Within PBEsol, Zr substituting for Mo in MoAl5 (space group P6322) (1 in 8) (remark: doubtful) is found to have a substitutional energy of 0.27 eV.